DFT results

According to r²SCAN, NbV2Pd6 in C2/m has a DOS at the Fermi level of 0.40 per eV per atom. According to r²SCAN, Y₃FeGe₃ (yttrium iron germanide) in #12 has a DOS at the Fermi level of 0.42 per eV per atom. According to r2SCAN+U, Sr₂MnAlO₆ (strontium manganese aluminum oxide) in #225 has a DOS at the Fermi level of 0.24 per eV per atom. At the r²SCAN level, Au₃Bi intermetallic in #166 shows a DOS at the Fermi level of 0.37 per eV per atom. According to r²SCAN, Y₃CoSn intermetallic in #11 has a DOS at the Fermi level of 0.44 per eV per atom. According to r2SCAN+rVV10, Ba₂PdAg₃Bi₄ intermetallic in #115 has a DOS at the Fermi level of 0.44 per eV per atom. According to r²SCAN, SrIr₃B₂ (strontium iridium boride) in #191 has a DOS at the Fermi level of 0.16 per eV per atom. At the r²SCAN level, AlW₄S₈ (aluminum tungsten sulfide) in #216 shows a DOS at the Fermi level of 0.61 per eV per atom. At the r²SCAN level, CuGaGe13Si17 in Pm shows a DOS at the Fermi level of 0.10 per eV per atom. At the r2SCAN+rVV10 level, CsPtUSe₃ (cesium platinum uranium selenide) in #63 shows a DOS at the Fermi level of 0.41 per eV per atom. According to r²SCAN, Y₈IrGa₂ intermetallic in #12 has a DOS at the Fermi level of 0.64 per eV per atom. At the r²SCAN level, MgNiSi in I4/mmm shows a DOS at the Fermi level of 0.50 per eV per atom. According to r²SCAN, LaPd₂Au intermetallic in #51 has a DOS at the Fermi level of 0.27 per eV per atom. According to r2SCAN+rVV10, ScZrSb₂ (scandium zirconium antimonide) in #166 has a DOS at the Fermi level of 0.55 per eV per atom. At the r²SCAN level, Sc₄COS₂ in #10 shows a DOS at the Fermi level of 0.35 per eV per atom. At the r²SCAN level, Y₂Zr₃Ir₂ intermetallic in #12 shows a DOS at the Fermi level of 0.97 per eV per atom. According to r²SCAN, Ca2In17 in R-3m has a DOS at the Fermi level of 0.38 per eV per atom. According to r²SCAN, gold monosulfide in #15 has a DOS at the Fermi level of 0.27 per eV per atom. At the r²SCAN level, Ca2Zn4Ga3Si in P-4m2 shows a DOS at the Fermi level of 0.33 per eV per atom. At the r²SCAN level, AgIn₃ intermetallic in #166 shows a DOS at the Fermi level of 0.34 per eV per atom. At the r²SCAN level, La₂Zn₃Ga₅ intermetallic in #72 shows a DOS at the Fermi level of 0.24 per eV per atom. At the r²SCAN level, La2ZrIr3Ge4 in P-4m2 shows a DOS at the Fermi level of 0.58 per eV per atom. According to r²SCAN, Heusler Au₂HfIn has a DOS at the Fermi level of 0.27 per eV per atom. At the r²SCAN level, Y3PdZn3Si2 in P-62m shows a DOS at the Fermi level of 0.42 per eV per atom.